Within LAK on r2SCAN geometries, an O atom (bonded to 1 In and 3 Zn; 2.89 Å from the defect) at interstitial H (charge +1; as a hydroxyl; nearest metals Zn at 2.5 Å, Zn at 2.5 Å, In at 2.8 Å, In at 2.9 Å and In at 3.1 Å) in amorphous ternary oxide containing indium and zinc in a mole ratio of 1 to 1 (remark: such values missed their lab check; a learned potential made the glass) is found to have a C_Q(¹⁷O) of -1.73 MHz.